{"compound": "Ca2Pd2P", "space_group": "C2/c", "method": "r²SCAN", "small-sphere absorption in water over the 400–700 nm range [μm²/μm³]": 19, "small-sphere absorption in water over the 700–1350 nm range [μm²/μm³]": 4.9}
{"compound": "SrPd4Ag", "space_group": "No. 216", "method": "r²SCAN", "small-sphere absorption in water over the 400–700 nm range [μm²/μm³]": 23, "small-sphere absorption in water over the 700–1350 nm range [μm²/μm³]": 6.0}
{"compound": "BaZn4Sn12", "space_group": "No. 204", "method": "r²SCAN", "small-sphere absorption in water over the 400–700 nm range [μm²/μm³]": 11, "small-sphere absorption in water over the 700–1350 nm range [μm²/μm³]": 2.9}
{"compound": "Hf2Zr3Rh2", "space_group": "No. 12", "method": "r²SCAN", "small-sphere absorption in water over the 400–700 nm range [μm²/μm³]": 15, "small-sphere absorption in water over the 700–1350 nm range [μm²/μm³]": 4.8}
{"compound": "triniobium germanide", "space_group": "No. 82", "method": "r²SCAN", "small-sphere absorption in water over the 400–700 nm range [μm²/μm³]": 12, "small-sphere absorption in water over the 700–1350 nm range [μm²/μm³]": 4.0}
{"compound": "Pt2AlSn", "space_group": "No. 11", "method": "r²SCAN", "small-sphere absorption in water over the 400–700 nm range [μm²/μm³]": 18, "small-sphere absorption in water over the 700–1350 nm range [μm²/μm³]": 6.5}
{"compound": "SrPtAs", "space_group": "No. 187", "method": "r²SCAN", "small-sphere absorption in water over the 400–700 nm range [μm²/μm³]": 24, "small-sphere absorption in water over the 700–1350 nm range [μm²/μm³]": 4.2}
{"compound": "CaAu3Ge2", "space_group": "No. 12", "method": "r²SCAN", "small-sphere absorption in water over the 400–700 nm range [μm²/μm³]": 16, "small-sphere absorption in water over the 700–1350 nm range [μm²/μm³]": 4.7}